{"compound": "tetragonal RbBaYWO6", "space_group": "P4/nmm", "method": "r2SCAN", "bulk elastic modulus [GPa]": 142}
{"compound": "L12 PdCu3", "space_group": "Pm-3m", "method": "r2SCAN", "ρ [g/cc]": 9.96, "formation energy with respect to competing phases [meV per atom]": -11, "cohesive energy of the solid [eV per atom]": 4.04, "DOS at EF [per eV per atom]": 0.37}
{"compound": "tetragonal Sn(O2)2", "space_group": "I41/amd", "method": "HSE06", "calculated Eg^dir [eV]": 3.32, "calculated energy gap including spin-orbit interaction [eV]": 3.30}
{"compound": "monoclinic Cu2MgSiSe2S2", "space_group": "C2", "method": "HISS", "calculated bandgap energy Eg from HISS [eV]": 3.05, "calculated HISS minimum direct gap minus fundamental gap [eV]": 0.00}
{"compound": "trigonal Li15Al2N2", "space_group": "P3m1", "system": "spin-unpolarized", "method": "r2SCAN", "ΔEf [eV per atom]": -0.31}
{"compound": "tetragonal ZnSb2", "space_group": "P41212", "system": "temperature: 900, bands: hse06, carriers: electrons, doping: 19", "method": "strained cells' levels (r²SCAN, without spin-orbit coupling)", "deformation potential constant E1 for electrons [eV]": 1.6}
{"compound": "AlAs (aluminium arsenide)", "system": "carriers: electrons", "method": "a thermal average over PBEsol's bands (fitted to HSE06's)", "n-type conductivity effective mass from HSE06 bands [mₑ]": 0.327}
{"compound": "monoclinic UNbO5", "space_group": "C2/m", "method": "r2SCAN", "max. atomic moment [μB]": 0.83, "Js [T]": 0.00, "lowest energy among non-FM spin configurations, referenced to FM [meV per magnetic atom]": -2.3}
{"compound": "spinel zinc cobaltite", "system": "temperature: 300", "method": "r²SCAN+U+rVV10", "lattice thermal conductivity along the most conductive direction at 300 K (BTE, r2SCAN+U) [W/(m·K)]": 63.81, "directionally averaged isotopically pure lattice thermal conductivity κ_lat at 300 K from the Boltzmann transport equation with r²SCAN+U [W/(m·K)]": 66.41, "four-phonon scattering fraction for heat-carrying modes at 300 K from the Boltzmann transport equation with r2SCAN+U [%]": 4.0, "mean free path at which the normalized cumulative κph reaches 0.5 at 300 K in r²SCAN+U BTE calculations [nm]": 248.0, "lattice thermal conductivity along the a axis at 300 K from the Boltzmann transport equation with r2SCAN+U [W/(m·K)]": 63.81, "b-axis lattice thermal conductivity κl at T = 300 K from Boltzmann transport theory at the r²SCAN+U level [W/(m·K)]": 63.81}
{"compound": "monoclinic TlNbSe3 (010) surface", "space_group": "P21/c", "method": "r²SCAN+rVV10", "specific surface energy [J m⁻²]": 0.28}
{"compound": "TiNb2S9", "space_group": "P21/m", "method": "vdW-DF-cx", "volume per atom [Å^3/atom]": 17.6}
{"compound": "monoclinic (NS2)(AsF6) (dithionitronium hexafluoroarsenate)", "space_group": "C2/m", "system": "(100) slab", "method": "r²SCAN+rVV10", "specific surface energy [J m⁻²]": 0.18}